We ran r2SCAN (VASP) on silicon at a substitutional arsenic site at the extrinsic stacking fault on the (111) plane in GaAs (space group F-43m) (q = -1, with respect to the same defect in the bulk on the polar fault's low-energy side) (remark: not checked against measurements; uncertain by about 0.005 eV from the potential step across the fault) and found that its segregation energy in a cubic-stacked layer 1.2 Å from the fault centre towards the cation face is 0.008 eV, its relative energy of the site in a hexagonally stacked layer 2.0 Å from the fault centre towards the anion-terminated face is 0.022 eV, its relative energy of the site with local hexagonal stacking 4.5 Å from the fault midplane on the cation-face side is 0.023 eV, its relative energy of the site in a cubic-stacked layer 5.3 Å from the fault centre towards the anion-terminated face is 0.007 eV and its relative energy of the site in a cubic-stacked layer 8.6 Å from the fault centre towards the anion-terminated face is -0.001 eV.

We ran DFT-PBEsol on wurtzite Al0.75Sc0.25N with Lu on 8.33% of the cation sites (stress-free, one quasi-random Al32Sc12Lu4N48 cell) and found that its ε⊥(0) relative to c at fixed strain is 9.99 and its clamped static relative permittivity along the c axis is 13.86.

When one impact of a neutral 25 eV Ar atom on Br-passivated 2×1 Si(100) surface with each dimer atom capped by a single Br (incident along the normal, aimed at a point 0.1 Å from the highest atom, which is Br, on a line that passes 0.10 Å from Br 2.1 Å above the top and 0.70 Å from Si at the top, slab at 0 K) is calculated with r2SCAN molecular dynamics (remark: one trajectory, not a mean), the kinetic energy of the atoms remaining in or on the target in the last MD frame (474 fs) is 7.77 eV, the final potential energy gain after 474 fs is 8.76 eV and the final energy loss to the surrounding solid through damping after 474 fs is 4.11 eV.

When substitutional arsenic in diamond (C) (charge 0, spin 1/2, about C3v symmetry, nucleus: C with 4 C at 1.54 to 1.56 Å, 2.93 Å from the atom with the most spin, mean of 3 alike) is calculated with r2SCAN on HSE06 geometries (remark: the cell is far too small for this state), the integrated spin magnetization in the atom's Voronoi volume is 0.007 electrons.

We ran DFT-HSE06 on a vacancy of Ga in wurtzite GaN (space group P63mc) (charge 0, spin 3/2, about C3v symmetry, nucleus: Ga with 4 N at 1.94 to 1.95 Å, 4.41 Å from the atom with the most spin, mean of 6 alike) and found that its e²qQ/h for ⁶⁹Ga is 2.27 MHz, its asymmetry of the EFG tensor is 0.41 and its integrated spin magnetization in the atom's Voronoi volume is 0.000 electrons.

We ran rev-vdW-DF2 on the reaction MoH(NH2)Cp2* + H* → Mo(NH2)Cp2* + H2* on Mo/N-terminated β-Mo2N(001) (remark: this method puts whole depositions too far uphill) and found that its reaction energy at infinite separation of the adsorbed species is 0.43 eV.

When a top Mg atom (originally bonded to 5 Cl) carrying 1 CO on MgCl2 (10-14) (in-plane supercell area: 1.56 nm2) is calculated with r2SCAN+rVV10, the net Bader charge on the Mg atom is 1.74 e, the Q_Bader(ligands, total) is -0.02 e, the outward atomic displacement of Mg is 0.15 angstrom, the bond length from the Mg atom to its nearest bonded surface atom is 2.41 angstrom and the number of unbroken bonds between the Mg atom and the surface is 5.

We ran r2SCAN ΔSCF on r2SCAN+rVV10 geometries on an O atom (bonded to C and Nb; one of 5 alike) of intact adsorbed Nb(OEt)5 on (101)-oriented α-cristobalite SiO2 with a single-silanol surface concentration of 4.9 × 10¹⁴ cm⁻² (0.61 nm⁻² coverage) (remark: its lab check passed, but had no case like this) and found that its O 1s BE (vs. E_vac of the adsorbate-free surface, one-point calibration to experiment) is 536.27 eV, its O 1s binding energy shift relative to the substrate peak is -1.71 eV, its O 1s XPS shift due to initial-state effects, measured from the substrate's own peak is -0.75 eV and its relaxation contribution to the O 1s chemical shift with respect to the substrate peak is -0.96 eV.

We ran harmonic transition-state theory on rev-vdW-DF2 on the reaction SiF2CH3* → SiFCH3* + F* on Si-terminated PtSi(011) (axes b < a < c) (remark: this method missed its lab check on barriers) and found that its log₁₀ of the forward rate constant kf (s⁻¹) at 200 °C is 6.3, its log₁₀ of the forward rate constant kf (s⁻¹) at 300 °C is 7.3, its log₁₀ of the forward rate constant kf (s⁻¹) at 400 °C is 8.1 and its log10 of the reverse rate constant in s⁻¹ at 300 °C, per site at unit coverages is 7.1.

When F_{i} migration in Al2Au (space group Fm-3m) (at the highest-energy saddle point for 3D diffusion, F coordinated by 3 Al) is calculated with DFT-r2SCAN (remark: rough, from a coarse k-mesh), the defect relaxation volume is 6.3 Å³.

When the gas-phase dissociative ionization e⁻ + SiCl(NHMe) → Si(NHMe) + Cl⁺ + 2 e⁻ is calculated with B2GP-PLYP-D3(BJ)//ωB97X-D3(BJ) (remark: not checked against measurements), the reaction threshold energy from thermochemistry at 0 K is 17.34 eV.

When the gas-phase ion-pair formation e⁻ + Rh(acac)(cod) → Rh(cod)⁺ + acac⁻ + e⁻ (acac: acetylacetonato, cod: 1,5-cyclooctadiene) is calculated with ωB97M-V//ωB97X-D3(BJ) (remark: not checked against measurements), the reaction threshold energy from thermochemistry at 0 K is 7.52 eV.

When the reaction [C2H6N]* + Hf(NEtMe)4 → NEtMe* + [C2H6N]Hf(NEtMe)3 (Hf(NEtMe)4 = tetrakis(ethylmethylamido)hafnium) at a full inhibitor layer of bis(dimethylamino)dimethylsilane (bound by SiMe2(NMe2)2 → SiC4H12N* + C2H6N*; 1.3 per nm²) on clean W(110) surface (in-plane cell area 1.48 nm², pressure of the gas 10 Pa) is calculated with transition-state theory on optB88-vdW//r2SCAN+rVV10 (remark: not checked against measurements; from a constrained structure, not a true saddle; the final products' energy is unknown; with estimated vibrations), the log10 of net reaction events per site per second at 150 °C, disregarding competing reactions is -36.3, the log10 of net reaction events per site per second at 250 °C, disregarding competing reactions is -30.8 and the log10 of net reaction events per site per second at 350 °C, disregarding competing reactions is -27.0.

When the CH3C(CH3)O/TiSi2(021) adsorption system (C49 phase, Si outermost layer, axes ordered a < c < b) is calculated with detailed balance with unit sticking on rev-vdW-DF2 (remark: this method missed its lab check on binding energies; the surface itself rearranges), the log10 of the desorption rate constant in s⁻¹ at 200 °C is 3.4, the log10 of the desorption rate constant in s⁻¹ at 300 °C is 6.1 and the log10 of the desorption rate constant in s⁻¹ at 400 °C is 7.9.

We ran LAK on V_O in an W(110)/a-Al2O3/W(110) stack with 6.2 extra O atoms per nm² (interface #2, 1.4 Å from the electrode's outermost atomic layer, first shell of 1 Al and 3 W, 8.8×10¹³/cm²) (remark: one site in one model; unstable Bader basins) and found that its change in the electrode's Bader electron count caused by the defect is 1.17.

We ran B2GP-PLYP-D3(BJ)//ωB97X-D3(BJ) on the gas-phase dissociative ionization e⁻ + OtBu → Me2CO⁺ + CH3 + 2 e⁻ (parent molecule: tert-butoxyl radical) (remark: not checked against measurements) and found that its reaction threshold energy from thermochemistry at 0 K is 9.61 eV.

When CH3C(O)O adsorbed on Cu(111) is calculated with optB88-vdW//rev-vdW-DF2 (remark: the same calculation in rev-vdW-DF2 missed its lab check), the E_f [CH4(g)/H2O(g)/H2(g) reference] is 1.54 eV.

When a surface F atom (bonded to 2 Hf; level with the surface's top heavy atom; one of 4 alike) of monoclinic HfO2 with a fluorinated (001) face carrying bridging fluorine at an areal density of 7.6 nm⁻² is calculated with r2SCAN+rVV10 (remark: one of several forms of this termination; the surface is metastable, as it has a lower form), the smallest bond length d(F–Hf) is 2.09 angstrom and the F-Hf bond length (max) is 2.12 angstrom.

We ran PBEsol at r2SCAN's lattice on a carbon-on-silicon antisite defect adjacent to a silicon vacancy defect in 4H-SiC (4H polytype, charge state -1, point group Cs) (remark: the ground state's spin is unsure) and found that its minimum C-C bond distance at the defect site is 1.565 angstrom.

When the reaction NiCl2(py)(g) + e⁻ → NiCl2⁻(g) + C5H5N(g) (py: pyridine) is calculated with PBE0-D3(BJ)//ωB97X-D3(BJ) (remark: not checked against measurements), the reaction threshold energy from thermochemistry at 0 K is -1.44 eV.

We ran CCSD(T)//PBE0-D3(BJ) on the gas-phase reaction SnHCl3 → SnCl3 + H and found that its bond dissociation enthalpy, ΔH_298 is 296.7 kJ mol⁻¹.

We ran HSE06-D3//r2SCAN+rVV10 on SiH2(NEt2)2 adsorbed on hydroxylated anatase TiO2(001), with 4.7 terminal OH per nm² (coverage 0.39 × 10¹⁴ cm⁻², molecular state) (remark: not checked against measurements; the real surface's reconstruction is left out; at best metastable, as a reacted form is lower in r2SCAN+rVV10) and found that its Ead (negative values indicate attraction to the surface) is -1.06 eV.

When the surface reaction CHOH* → HCO* + H* on the Al-terminated γ-TiAl(110) surface is calculated with harmonic transition-state theory on optB88-vdW//rev-vdW-DF2 (remark: the same calculation in rev-vdW-DF2 missed its lab check on barriers), the log₁₀ of the forward rate constant kf (s⁻¹) at 200 °C is 10.5, the log₁₀ of the forward rate constant kf (s⁻¹) at 300 °C is 10.9, the log₁₀ of the forward rate constant kf (s⁻¹) at 400 °C is 11.2 and the log10 of the reverse rate constant in s⁻¹ at 300 °C, per site at unit coverages is -2.1.

When bis(ethylcyclopentadienyl)ruthenium adsorbed on a full inhibitor layer of N,N-dimethylaniline (bound by PhNMe2 → C8H10N* + ½ H2; 1.9 per nm²) on clean Ru(0001) surface (1.57 nm² periodic slab model) is calculated with transition-state theory on rev-vdW-DF2//r2SCAN+rVV10 (remark: not checked against measurements; with estimated vibrations), the activation energy for molecular desorption from the Arrhenius equation at 250 °C is 0.62 eV, the log10(k_des/s⁻¹) for molecular desorption at 150 °C is 10.8 and the log10(k_des/s⁻¹) for molecular desorption at 250 °C is 12.3.

When a vacant O site near the interface of SiO2 on 4H-SiC (0001) and (000-1) (in a-SiO2 4.0 Å from interface 1, the Si-face 4H-SiC(0001)/a-SiO2 interface, site bound to 2 Si) is calculated with DFT-r2SCAN (remark: one site in one model; one charge is only metastable; the same calculation in HSE06 missed its lab check), the thermodynamic charge-state transition energy (+1/0) measured from the valence band top of 4H-SiC is -0.58 eV.

When antipolar orthorhombic (Pbca) ZrO2 with Sr on 3.12% of the cation sites and compensating vacancies on 1.56% of the O sites (clamped to the polar phase's (001) plane at -2% biaxial strain, in its own lowest orientation, one quasi-random Zr31SrO63 cell) is calculated with r2SCAN+rVV10 (remark: not checked against measurements), the calculated bandgap energy (counting any defect levels) is 4.2 eV.

We ran HSE06-D3(BJ)//r2SCAN+rVV10 on the etch step H(g) → H (on the site's neighbour Si), with the surface's Ge-Si parted (the first reaction of H• near the Si-Si back bond of (*GeF)(*Si)2SiF) on (2×1)-reconstructed Si0.5Ge0.5(100) surface with each dimer atom terminated by one fluorine atom (at a site with one Si that starts bonded to Si at 2.35, Ge at 2.40, Ge at 2.40 and Ge at 2.40 Å, 1.22 nm² cell) (remark: not checked against measurements; one random arrangement of the alloy) and found that its reaction energy from separated reactants to product is -1.10 eV.

We ran rev-vdW-DF2 on CO adsorbed on Al/Rh-terminated RhAl(110) and found that its d_min(C–Rh), adsorbate C to surface Rh is 1.88 angstrom and its C–O bond length in the adsorbate is 1.15 angstrom.

When a Ge vacancy near the interface of pseudomorphic Si0.5Ge0.5 on Si(001) (3.5 Å into the Si0.5Ge0.5 from interface 1, at a site bonded to 2 Ge + 2 Si) is calculated with DFT-HSE06 (remark: one site in one model), the spin-only total magnetic moment of the supercell, charge state -1 is 1 μ_B, the minimum Si–Si distance across the vacancy (q = -1) is 2.77 angstrom and the largest atomic Hirshfeld spin population, on Ge, charge state -1 is 0.18 μ_B.

When Y,Nb-codoped polar orthorhombic ZrO2 (Pca2₁) with 6.25% Y and 6.25% Nb on the cation sites (zero stress, one Zr28Y2Nb2O64 SQS supercell, coherent switching, oxygen moving across the cation planes, Pbcm pathway) is calculated with DFT-r2SCAN (remark: not checked against measurements), the polarization switching barrier is 135.0 meV per formula unit, the energy of the polarization-reversed state with respect to the starting state, for a fixed dopant arrangement is 0.7 meV per formula unit and the Psp (half the switching charge along c) is 68.2 μC/cm2.

When the electron-attachment-induced fragmentation of vapor-phase ReO2F3 into ReOF3⁻ and neutral O is calculated with r2SCAN-D4//ωB97X-D3(BJ) (remark: not checked against measurements), the reaction threshold energy from thermochemistry at 0 K is 3.40 eV.

We ran rev-vdW-DF2 on r2SCAN+rVV10 geometries on single Bi atom on freestanding pristine monolayer 1T-HfSe2 (remark: the same calculation in r2SCAN+rVV10 missed its lab check; may not be converged) and found that its adsorption energy at the most stable site, relative to the isolated atom (positive = bound) is 0.54 eV and its penetration transition-state energy vs. free atom is 2.01 eV.